According to PET-OMat-S (machine-learned potential), Au4PbGeP4 (space group Amm2) has a formation energy per atom of -0.09 eV atom⁻¹. According to LDA, Ba2BiNbO6 (space group #225) has a cell volume per atom of 15.4 Å3/atom. According to PBE+D3(BJ), Li2P3 (space group C2/m) has an average P-site bond length (2 nearest neighbors) of 2.193 angstrom. At the RPBE level, CsCl-type LiAu (space group Pm-3m) (+2.4% shear strain between [001] and [110]) shows an electronic density of states near the Fermi level (within about 0.2 eV) of 0.230 states/eV per atom, an average Fermi velocity of 11.35 10⁵ m/s, an E_strain of 0.994 meV/atom and a σ_shear of 0.876 GPa.